First-principles data

Cr6RuIrN2 in P4/mmm by MACE-MPA-0 (machine-learned potential) (remark: without LO-TO splitting) => highest zone-center phonon 592 cm-1
Zn3PAs in Cmme by MACE-MPA-0 (machine-learned potential) (remark: without LO-TO splitting) => highest zone-center phonon 292 cm-1
MoS2, 2D form by Stillinger-Weber (force field) (remark: without LO-TO splitting) => highest zone-center phonon 506 cm-1
GaAlBP3 in P3m1 by PET-MAD-S 1.6 (machine-learned potential) (remark: without LO-TO splitting) => highest zone-center phonon 708 cm-1